Computed values

compound  space group  system  method  remark  V/N [A^3/atom]
HfPt₂Se₄Te₂  P3̄m1, trigonal  -  r²SCAN+rVV10  -  24.2
InAl₄Sb₅  Cm, monoclinic  -  GGA-PBEsol  -  30.2
Zn₄STe₃  Cm, monoclinic  -  optB88-vdW  -  26.6
SnGeSSe  R3m, rhombohedral  at 1 gigapascals  SCAN+rVV10  -  23.3
Hf₂WN₃  I4/mmm, tetragonal  -  DFT-LDA  -  10.7
TaV3O10  P1  -  HSE06 hybrid DFT  -  10.8
YAgAs  P6̄m2, hexagonal  -  GGA-PBEsol  -  20.8
Y₂Zn₂Te  P6̄m2, hexagonal  -  r2SCAN meta-GGA  -  24.4
KSnFI₂  P2₁/m, monoclinic  -  HSE06+D3(BJ)  -  30.1
NaSrInF₆  P312, trigonal  at 5 gigapascals  r2SCAN meta-GGA  -  14.6
CaScSe₂  R3̄m, rhombohedral  -  SevenNet-l3i5 (machine-learned potential)  -  23.0
KCu₂BiCl₆  R3̄, rhombohedral  -  PBEsol+D3(BJ)  doubtful: it relaxed to a cell whose proportions differ from the given one's by over 8%  26.3